formula	symmetry	functional	remark	mixing energy relative to GeTe and SnTe in the P3m1 structure [meV atom⁻¹]
ordered Sn0.75Ge0.25Te	No. 156	LDA	doubtful: it includes the strain energy of another functional's geometry	4.614
SnGe3Te4	P3m1	r²SCAN	doubtful: it includes the strain energy of another functional's geometry	6.618